DFT results

Ga₂Ti₅N₃ (R3̄m, no. 166) was studied in DFT-r2SCAN, where its critical temperature Tc (Coulomb pseudopotential μ* = 0.10) equals 6.1 K and its critical temperature Tc (Coulomb pseudopotential μ* = 0.16) equals 2.2 K. Within DFT-r2SCAN, CaRh₃B₂ (P6/mmm, no. 191) is found to have a critical temperature Tc (Coulomb pseudopotential μ* = 0.10) of 0.00 K and a critical temperature Tc (Coulomb pseudopotential μ* = 0.16) of 0.00 K. Nb4GaC2 (R-3m) was studied in DFT-r2SCAN, where its critical temperature Tc (Coulomb pseudopotential μ* = 0.10) equals 1.7 K and its critical temperature Tc (Coulomb pseudopotential μ* = 0.16) equals 0.41 K. Heusler Cu₂TiAl was studied in DFT-r2SCAN, where its critical temperature Tc (Coulomb pseudopotential μ* = 0.10) equals 0.00 K and its critical temperature Tc (Coulomb pseudopotential μ* = 0.16) equals 0.00 K. Within DFT-r2SCAN, CaCo₂Si₂ (I4/mmm, no. 139) is found to have a critical temperature Tc (Coulomb pseudopotential μ* = 0.10) of 0.00 K and a critical temperature Tc (Coulomb pseudopotential μ* = 0.16) of 0.00 K. Nb₂B₃ (Cmcm, no. 63) was studied in DFT-r2SCAN, where its critical temperature Tc (Coulomb pseudopotential μ* = 0.10) equals 1.8 K and its critical temperature Tc (Coulomb pseudopotential μ* = 0.16) equals 0.28 K. Y₂Ga₆Al (P3̄m1, no. 164) was studied in DFT-r2SCAN, where its critical temperature Tc (Coulomb pseudopotential μ* = 0.10) equals 0.82 K and its critical temperature Tc (Coulomb pseudopotential μ* = 0.16) equals 0.15 K. Within DFT-r2SCAN, LaAl (Cmcm) is found to have a critical temperature Tc (Coulomb pseudopotential μ* = 0.10) of 0.00 K and a critical temperature Tc (Coulomb pseudopotential μ* = 0.16) of 0.00 K.